First-principles data

Within r²SCAN, a tantalum substitutional on scandium in MgLaSc2Pd4 [R-3m, rhombohedral] (1-in-8 replacement) is found to have a unit-cell edge length a of 4.543 Å, a c-axis lattice parameter of 26.55 Å, an average distance from the impurity site to the 7 nearest atoms of 2.682 Å and a relative change in volume per atom of -0.221 %.

Within r²SCAN, an yttrium substitutional on manganese in L12 MnNi3 [Pm-3m, cubic] (1-in-8 replacement) is found to have a unit-cell edge length a of 3.584 Å, an average distance from the impurity site to the 12 nearest atoms of 2.631 Å and a relative change in volume per atom of 3.098 %.

Within r²SCAN, an iridium substitutional on nickel in BaNiO2 [Cmcm, orthorhombic] (25% Ir doping) is found to have a unit-cell edge length a of 5.716 Å, a lattice parameter b of 9.320 Å, a c-axis lattice parameter of 4.806 Å, an average distance from the impurity site to the 4 nearest atoms of 2.048 Å and a relative change in volume per atom of 2.045 %.

Within GGA-PBEsol, an aluminum substitutional on scandium (4-fold site) in Sc5AgSe8 [I-4m2, tetragonal] (1-in-10 replacement) is found to have a unit-cell edge length a of 7.820 Å, a c-axis lattice parameter of 11.08 Å, an average distance from the impurity site to the 4 nearest atoms of 2.439 Å and a relative change in volume per atom of -1.635 %.